First-principles data

When Li2TiF6 (P42/mnm) is calculated with r2SCAN, the lattice thermal conductivity κa at 300 K from r2SCAN BTE calculations is 3.07 W m-1 K-1, the b-axis κl at T = 300 K obtained by solving the BTE with the r²SCAN functional is 3.07 W m-1 K-1, the κL along c at 300 K (r2SCAN-BTE) is 2.16 W m-1 K-1, the r2SCAN BTE mean free path Λ50 at 50% thermal conductivity accumulation at 300 K is 5.1 nm, the directionally averaged lattice thermal conductivity κl at 300 K for a monoisotopic composition (Peierls–Boltzmann equation, r2SCAN) is 2.78 W m-1 K-1 and the 4ph scattering rate Γ_4ph normalised by the total rate for heat-carrying modes at 300 K (BTE with r2SCAN force constants) is 14.6 %.